Calculated properties

Task: estimate the HSE06 result for the ordered Sr0.5Ca2.5Zn2 (110) surface (P4/mmm, #123) (7.8 Å thick film) (remark: doubtful: it includes the strain energy of another functional's geometry).
Answer: surface energy per unit area 0.6 J m-2

Q: What does r2SCAN give for Ca3Ag3As2P (P-62m, #189)?
A: The mean atomic volume is 21 Å3/atom.

Task: estimate the LDA result for the V_Al^{0} defect (site 3 of 3) in Ga3Al3P4As2 (P3m1, #156) (48-atom host supercell, chemical potentials taken from the elemental phases) (remark: doubtful: it includes the strain energy of another functional's geometry).
Answer: formation energy E_f 4.0 eV

Task: estimate the HSE06 result for the Ca2NiWO6 (010) surface (P2_1/c, #14) (8.3 Å thick film).
Answer: net magnetization 0.2 μB/atom

Q: What does HSE06 give for the (110) surface of CoPt2Pd (P4/mmm) (5.7 Å film) (remark: doubtful: the run may have ended in a false, metastable or unconverged electronic or spin state)?
A: The net magnetization is 0.9 μB/atom.

Task: estimate the r²SCAN+rVV10 result for Ni2RhAl4 (I4/mmm, #139).
Answer: density of electronic states g(E) within roughly 0.4 eV on either side of the Fermi level 0.773 states/eV per atom

Q: What does PBEsol give for Ta2CrMo2Fe (C2/m, #12)?
A: The heat of formation is 0.0 eV atom⁻¹.

Task: estimate the MACE-MPA-0 (machine-learned potential) result for RuRhAl2 (Fm-3m, #225).
Answer: mean atomic volume 14 Å3/atom

Q: What does PBEsol give for WRh (P4/mmm, #123)?
A: The lowest zone-centre optic mode frequency (negative when imaginary) is 142.8 1/cm.

Q: What does PBEsol give for MgLaSn (P4/nmm, #129)?
A: The heat of formation is -0.6 eV atom⁻¹.

Task: estimate the HSE06 result for the NiAs-type TiS (11-20) surface (8.0 Å thick film).
Answer: calculated band-gap energy 0.0 eV

Task: estimate the HSE06 result for the Co_In defect in AgInSe2 (R-3m, #166) (sublattice concentration 1/7) (remark: doubtful: it includes the strain energy of another functional's geometry).
Answer: substitutional energy 0.8 eV